| formula | system | functional | shortest bond from adsorbate Mo to surface Mo [Å] | shortest bond from adsorbate C to surface Mo [Å] | shortest bond from adsorbate H to surface Mo [Å] | shortest bond from adsorbate O to surface Mo [Å] | C-H bond length within the adsorbate [Å] | longest C-C bond length within the adsorbate [Å] |
|---|---|---|---|---|---|---|---|---|
| Mo(acac)3 adsorbed on Mo(110) precovered with 4.6 CH3 per nm² | 1.75 nm² cell, acac: acetylacetonate | rev-vdW-DF2 | 2.59 | 2.37 | 2.03 | 2.07 | 1.15 | 1.52 |